DFT results

r²SCAN gives a Ga atom (bonded to 4 O; 2.19 Å from the defect) at an O vacancy (charge +2; the missing O was bonded to 1 Ga and 2 Zn; nearest metals Zn at 1.9 Å, Zn at 2.0 Å, Ga at 2.2 Å, Zn at 3.3 Å and Ga at 3.5 Å) in reduced-density amorphous InGaZnO4 (ρ = 5.24 g cm⁻³) (remark: such values missed their lab check; a learned potential made the glass) a C_Q (e²qQ/h) of ⁷¹Ga of 30.4 MHz and a quadrupole asymmetry parameter η of 0.42. LAK on r2SCAN geometries gives a Ga atom (bonded to 4 O; 2.93 Å from the defect) at interstitial H (charge -1; as H on metal; nearest metals Ga at 1.6 Å, In at 2.1 Å, Ga at 2.9 Å, Ga at 3.3 Å and Ga at 3.7 Å) in a-InGaZnO (In:Ga:Zn = 2:1:1) (remark: such values missed their lab check; a learned potential made the glass; usually not the lowest form at this charge; includes a lasting rearrangement of the glass) a C_Q (e²qQ/h) of ⁷¹Ga of -25.6 MHz. LAK on r2SCAN geometries predicts that a Ga atom (bonded to 4 O; 2.80 Å from the defect) at interstitial H (charge -1; as a hydroxyl; nearest metals Ga at 2.3 Å, Zn at 2.5 Å, Ga at 2.8 Å, Zn at 2.8 Å and Ga at 2.9 Å) in a-InGaZnO (In:Ga:Zn = 1:3:2) (remark: such values missed their lab check; a learned potential made the glass; metals trap two of the electrons, and in HSE06 such forms are almost never as stable as charge +1; the sign means little, as η is near 1) has a C_Q (e²qQ/h) of ⁷¹Ga of 22.4 MHz. HSE06 on r2SCAN geometries predicts that a Ga atom (neighbours O at 1.86, 1.92 and 1.94 Å; H at 1.54 Å; nearest metal Ga at 3.16 Å; 1.54 Å from the defect) at an O vacancy holding one H (charge +1; as H on metal; the missing O was bonded to 3 Ga; nearest metals Ga at 1.7 Å, Ga at 2.5 Å, Ga at 2.6 Å, Ga at 3.6 Å and Ga at 3.6 Å) in non-crystalline Ga2O3 (remark: such values missed their lab check; a learned potential made the glass; includes a lasting rearrangement of the glass) has a C_Q (e²qQ/h) of ⁷¹Ga of -31.2 MHz and a quadrupole asymmetry parameter η of 0.52. LAK on r2SCAN geometries gives a Ga atom (bonded to 4 O; 2.44 Å from the defect) at interstitial H (charge +1; as a hydroxyl; nearest metals Ga at 2.4 Å, Zn at 2.5 Å, Zn at 2.6 Å, Zn at 3.1 Å and Ga at 3.2 Å) in a-InGaZnO (In:Ga:Zn = 5:1:3) (remark: such values missed their lab check; a learned potential made the glass; includes a lasting rearrangement of the glass) a C_Q (e²qQ/h) of ⁷¹Ga of 12.6 MHz. r²SCAN gives a Ga atom (bonded to 5 O; 3.74 Å from the defect) at interstitial H (charge -1; as a hydroxyl; nearest metals Ga at 2.6 Å, Ga at 2.6 Å, Ga at 2.7 Å, Ga at 2.8 Å and Ga at 2.8 Å) in amorphous In-Ga mixed oxide with a molar In-to-Ga ratio of 1:5 (remark: such values missed their lab check; a learned potential made the glass; metals trap two of the electrons, and in HSE06 such forms are almost never as stable as charge +1; includes a lasting rearrangement of the glass) a C_Q (e²qQ/h) of ⁷¹Ga of -25.3 MHz and a quadrupole asymmetry parameter η of 0.82.